DFT results

Compound, Symmetry, Theory, Result
YCu3As2, P-3m1, WC, DOS within ~0.4 eV of E_F 0.112 states/eV per atom
Al₃Co₄Si, P4/mmm, r²SCAN, heat of formation -0.6 eV per atom